Computed values

MnAsO₄ [Cmmm, #65] by r²SCAN+U → shear modulus of elasticity 94.1 GPa, Young's modulus of elasticity 238 GPa, ν 0.27, density ρ 5.31 g/cm^3, inverse volume compressibility 140 GPa, A^U 3.7
ZnNi₄La₂Si₃ [P4̄m2, #115] by DFT (r2SCAN) → shear modulus of elasticity 45.2 GPa, Young's modulus of elasticity 121 GPa, ν 0.34, density ρ 6.75 g/cm^3, inverse volume compressibility 125 GPa, A^U 1.4
In₂Mg₃Sc₃ [Pm, #6] by DFT (r2SCAN) → shear modulus of elasticity 28.3 GPa, Young's modulus of elasticity 73.2 GPa, ν 0.29, density ρ 4.08 g/cm^3, inverse volume compressibility 59.3 GPa, A^U 3.2
Cu₂GdLaO₂S₂ [P4mm, #99] by DFT (r2SCAN) → shear modulus of elasticity 40.8 GPa, Young's modulus of elasticity 107 GPa, ν 0.31, density ρ 6.66 g/cm^3, inverse volume compressibility 92.0 GPa, A^U 0.60
Zn₆Sm₂Ge₃ [P6̄2m, #189] by DFT (r2SCAN) → shear modulus of elasticity 58.5 GPa, Young's modulus of elasticity 144 GPa, ν 0.23, density ρ 7.56 g/cm^3, inverse volume compressibility 88.0 GPa, A^U 0.00
NaVF3 [Pnma] by r²SCAN+U → shear modulus of elasticity 31.3 GPa, Young's modulus of elasticity 82.1 GPa, ν 0.31, density ρ 3.57 g/cm^3, inverse volume compressibility 71.7 GPa, A^U 0.66
Rb₂Rh(NO₃)₅·H₂O [P1̄, #2] by DFT (r2SCAN) → shear modulus of elasticity 7.9 GPa, Young's modulus of elasticity 20.2 GPa, ν 0.28, density ρ 2.89 g/cm^3, inverse volume compressibility 14.8 GPa, A^U 1.6
Ru₃Mn [P6₃/mmc, #194] by DFT (r2SCAN) → shear modulus of elasticity 133 GPa, Young's modulus of elasticity 335 GPa, ν 0.26, density ρ 11 g/cm^3, inverse volume compressibility 235 GPa, A^U 0.08
AgPdTiZr [P4mm, #99] by DFT (r2SCAN) → shear modulus of elasticity 58.5 GPa, Young's modulus of elasticity 152 GPa, ν 0.30, density ρ 8.26 g/cm^3, inverse volume compressibility 125 GPa, A^U 0.83
Ni₄CoMn [Pmmm, #47] by DFT (r2SCAN) → shear modulus of elasticity 90.9 GPa, Young's modulus of elasticity 235 GPa, ν 0.29, density ρ 8.73 g/cm^3, inverse volume compressibility 190 GPa, A^U 1.5
BiSe₂ [C2/m, #12] by r²SCAN+rVV10 → shear modulus of elasticity 16.8 GPa, Young's modulus of elasticity 42.8 GPa, ν 0.28, density ρ 7.27 g/cm^3, inverse volume compressibility 30.6 GPa, A^U 3.3
Sn₂Pd₃Sc₂ [R3m, #160] by DFT (r2SCAN) → shear modulus of elasticity 36.5 GPa, Young's modulus of elasticity 99.3 GPa, ν 0.36, density ρ 8.00 g/cm^3, inverse volume compressibility 117 GPa, A^U 1.2
ZnMn₂N [C2/m, #12] by DFT (r2SCAN) → shear modulus of elasticity 79.9 GPa, Young's modulus of elasticity 190 GPa, ν 0.19, density ρ 6.61 g/cm^3, inverse volume compressibility 102 GPa, A^U 0.21
Ga₃ZnY₄ [Pmm2, #25] by DFT (r2SCAN) → shear modulus of elasticity 41.2 GPa, Young's modulus of elasticity 103 GPa, ν 0.25, density ρ 5.48 g/cm^3, inverse volume compressibility 68.5 GPa, A^U 1.2
C6H5BrN2O [P21/c] by r²SCAN+rVV10 → shear modulus of elasticity 3.8 GPa, Young's modulus of elasticity 10.3 GPa, ν 0.37, density ρ 2.00 g/cm^3, inverse volume compressibility 12.0 GPa, A^U 4.9
NiY₆I₁₀ [P1̄, #2] by r²SCAN+rVV10 → shear modulus of elasticity 15.2 GPa, Young's modulus of elasticity 37.2 GPa, ν 0.22, density ρ 5.02 g/cm^3, inverse volume compressibility 21.8 GPa, A^U 0.37
CsIO₃ [R3m, #160] by DFT (r2SCAN) → shear modulus of elasticity 14.3 GPa, Young's modulus of elasticity 35.6 GPa, ν 0.24, density ρ 4.96 g/cm^3, inverse volume compressibility 22.8 GPa, A^U 0.30 [expt.: CsIO3 (cubic, Pm-3m): density 4.85 g/cm³]
Pd₂ZrCa [P4/mmm, #123] by DFT (r2SCAN) → shear modulus of elasticity 32.9 GPa, Young's modulus of elasticity 87.1 GPa, ν 0.33, density ρ 6.93 g/cm^3, inverse volume compressibility 82.6 GPa, A^U 0.30
Au₂IrBa₈ [C2/m, #12] by DFT (r2SCAN) → shear modulus of elasticity 7.5 GPa, Young's modulus of elasticity 19.5 GPa, ν 0.30, density ρ 5.08 g/cm^3, inverse volume compressibility 16.2 GPa, A^U 0.27
Cr₂Ca₂O₇ [P1̄, #2] by r²SCAN+U → shear modulus of elasticity 41.0 GPa, Young's modulus of elasticity 105 GPa, ν 0.28, density ρ 3.47 g/cm^3, inverse volume compressibility 75.4 GPa, A^U 1.2
Ni₃MgF₈ [R3̄m, #166] by r²SCAN+U+rVV10 → shear modulus of elasticity 33.6 GPa, Young's modulus of elasticity 84.3 GPa, ν 0.25, density ρ 4.36 g/cm^3, inverse volume compressibility 41.7 GPa, A^U 2.8
CaMgAsBr [R-3m] by r²SCAN+rVV10 → shear modulus of elasticity 17.9 GPa, Young's modulus of elasticity 44.6 GPa, ν 0.25, density ρ 3.42 g/cm^3, inverse volume compressibility 26.3 GPa, A^U 1.1
C₈H₆N₆O₅ [P1̄, #2] by r²SCAN+rVV10 → shear modulus of elasticity 4.8 GPa, Young's modulus of elasticity 12.9 GPa, ν 0.35, density ρ 1.77 g/cm^3, inverse volume compressibility 13.0 GPa, A^U 5.3
Ga₄Au₃CuY₂ [P4̄m2, #115] by DFT (r2SCAN) → shear modulus of elasticity 30.7 GPa, Young's modulus of elasticity 84.4 GPa, ν 0.37, density ρ 9.74 g/cm^3, inverse volume compressibility 109 GPa, A^U 0.27